compound & space group & system & method & remark & result \\
\hline
gas-phase silylation CoCp2 + SiH4 → Co(SiH3)Cp + CpH & - & - & transition-state theory with Eckart tunneling on ωB97M-V//ωB97X-D3(BJ) & not checked against measurements; part of the path wasn't followed, so the barrier may be higher; needs a change of spin, so may be far slower & log10 of the reaction probability per collision (100 °C, doublet path, high-pressure limit) -23.0; log10 of the reaction probability per collision (200 °C, doublet path, high-pressure limit) -18.9; log10 of the reaction probability per collision (300 °C, doublet path, high-pressure limit) -16.2; log10 of the reaction probability per collision (400 °C, doublet path, high-pressure limit) -14.3 \\
amorphous 1:2:1 indium-gallium-zinc oxide & - & O atom (bonded to 1 In and 2 Ga at 1.86 to 2.30 Å), melt-quench model no. 1, without defects & r²SCAN & such values missed their lab check; a learned potential made the glass & ¹⁷O quadrupole coupling constant (C_Q) 4.88 MHz; asymmetry parameter η of the electric field gradient tensor 0.33 \\
tetragonal (P42/nmc) ZrO2 with Cd on 6.25% of the cation sites and compensating vacancies on 3.12% of the O sites & - & stress-free, one quasi-random Zr30Cd2O62 cell & r²SCAN+rVV10 & - & Bader charge of Cd (average) 1.36 e; Bader charge of Zr (average) 2.69 e; Bader charge of O (average) -1.35 e \\
polar Pca2₁ Hf₀.₅Zr₀.₅O₂ with cation-site fractions of 6.25% Y and 6.25% Ta & - & 0 GPa, Hf₁₄Zr₁₄Y₂Ta₂O₆₄ quasirandom supercell, single configuration, single domain, 1-axis on the long axis, 3-axis on the polarization vector as defined from cubic fluorite & HSE & not checked against measurements & piezoelectric coefficient e33 -1.36 C m⁻²; piezoelectric coefficient e31 -2.04 C m⁻²; piezoelectric coefficient e32 -1.57 C m⁻²; piezoelectric coefficient e15 -0.32 C m⁻²; piezoelectric coefficient e24 0.60 C m⁻² \\
amorphous HfO₂ with a surface OH density of 6.7 nm⁻² & - & F atom (bonded to B; accepting an H bond from O; one of 2 alike) of intact adsorbed BF3, at a coverage of 0.84/nm² & r²SCAN ΔSCF on r²SCAN+rVV10 geometries & its lab check passed, but had no case like this; one small patch, and a learned potential made the glass; a bond of the surface opens & F 1s core ionization energy (relative to the vacuum level of the surface with no adsorbate, calibrated using one experimental peak) 690.85 eV \\
NbAs & I41md & free-standing 1.77 nm thick (001) film, 12 atomic layers, unlike faces with the top one Nb-terminated, with 8.3 O atoms/nm² adsorbed in an ordered layer on the top face & r²SCAN & - & z(O) − z(highest film atom) 1.01 angstrom; minimum distance between adsorbed O and its nearest Nb neighbor 2.01 angstrom \\
8-formula-unit perovskite CaTiO₃ cell containing 2 Ga in place of Ti and 1 vacant O site & - & most stable of the arrangements considered, mechanically free, symmetry Pm, pseudocubic a, b, c from shortest to longest & PBEsol on r²SCAN+rVV10 geometries & this method missed its lab check & high-frequency dielectric constant along a 5.67; high-frequency relative permittivity ε_∞ in the b direction 5.63; high-frequency dielectric constant along c 5.65 \\
gas-phase reaction Rh(C2H4)2Cp → Rh(C2H4)2 + Cp & - & - & r²SCAN-D4//PBE0-D3(BJ) & not checked against measurements & molar reaction enthalpy at 298 K 336.1 kJ mol⁻¹ \\